Computed values

formula	space group	case	functional	remark	average in-plane normal stress (+ tensile, − compressive) [GPa]
CuV2O6	P-1	-0.75% biaxial strain in the (010) plane	DFT (PBEsol)	doubtful	-1.607